Simulation summary

ThOsSi (P4/nmm); r2SCAN; magnetic moment: 0.1 μB per atom
calcium samarium magnesium germanide Ca2SmMg4Ge4 (Immm), (110)-oriented surface; r2SCAN; surface energy: 0.9 J/m²
AlIn3Sb4 at −2% strain; VASP (HSE06, coarse mesh); log10 of the direct hole Auger coefficient Cp: -28.86 cm⁶/s; height of the lowest X or L valley: 0.256 eV
calculated Ga2In2As3Sb structure; VASP (mBJ); radiative coefficient B: 0.211 10⁻¹⁰ cm³/s; log10 of the direct electron Auger coefficient Cn: -27.16 cm⁶/s; height of the lowest X or L valley: 0.451 eV
double perovskite Ba2ScTaO6 (Fm-3m), (100) surface; r2SCAN; surface energy: 1.2 J/m²
Si: silicon with 1 Ga, 1 N and 2 H added, and 1 Si removed, structure bfc1d1; our DFT code (PBEsol); energy from the start: -3.12 eV
NbC on nitride planes Al·Al·Al·Al·Al·Al·Al·Al·Al·Al on GaN at −0.5% strain, In in channel plane 4; our DFT code (LDA) (remark: planes in order from the GaN); sheet density: 16.6 10¹²/cm²; mean barrier height: 2.20 eV; least buckling of a nitride plane: 0.56 Å; depth of the electron gas: 7.60 Å; subband splitting: 1.05 eV
Pt2Cu intermetallic (I4/mmm); PBE; computed band gap: 0.0 eV